{"formula": "calcium-doped wurtzite ZnS (25% of cation sites)", "case": "σ = 0, Zn36Ca12S48 SQS (one configuration), homogeneous P reversal, wurtzite → h-BN-like → inverted wurtzite", "xc": "HSE06 on r2SCAN+rVV10 geometries", "calculated band gap (at the transition state) [eV]": 2.8}